First-principles data

According to r2SCAN+rVV10, the reaction O-AlCl2* + OH → O-AlCl(OH)* + Cl (ligand's substitution by a radical; following O-H* + AlCl3 → O-AlCl2* + HCl; the grafted Al is bonded to one O and one OH of the surface) on α-cristobalite SiO2(101) surface with 4.9 single silanol groups/nm² (1.63 nm² cell) has a highest occupied level of the slab relative to the vacuum level before the reaction of -8.35 eV, a slab LUMO energy relative to vacuum before the reaction step of -1.95 eV and a change in the slab's outward dipole per supercell on going from the initial surface to the saddle point of 0.38 e Å.